Calculated properties

crystal	case	method	remark	result
free-standing wz-ZnO(0001) (bulk space group P6_3mc, thickness of 6 cation layers)	2 by 2 cell, the positive face taking up 2 F⁻ and the negative face the same number of H⁺ for every 36 Å²	one-shot HSE06 on r²SCAN+rVV10 orbitals and geometries	not checked against measurements	surface formation energy (mean of both faces, relative to the crystal and free HF at 0 K) 0.27 J m-2; E_rel (refs. bulk P63mc WZ and free HF, 0 K) 50.4 meV per cation
a-Ga2O3	O atom (bonded to 3 Ga at 1.84 to 1.92 Å) (the 3rd highest in coupling of 3 such), pristine, quenched model 4	LAK on r²SCAN geometries	such values missed their lab check; a learned potential made the glass	oxygen-17 quadrupolar coupling C_Q 3.51 MHz
non-polar orthorhombic (Pbcn) ZrO2 with Sn on 25% of the cation sites	stress-free, one quasi-random Zr24Sn8O64 cell	DFT-PBEsol	not checked against measurements	short lattice constant of the pseudocubic cell 4.952 Å; intermediate pseudocubic lattice constant 5.195 Å; max(apc, bpc, cpc) 5.674 Å
bare Cu(111)	band of the rock of CH2 bonded to C and S (mixed with the rock of CH3 bonded to C; one mode per cell) at the reacting site after the step EtSH → SEt* + H* (EtSH dissociates at a bond to H), 0.9 nm² cell	rev-vdW-DF2	such values missed their lab check in r2SCAN+rVV10; the product may have lower forms	ω_harm 731 1/cm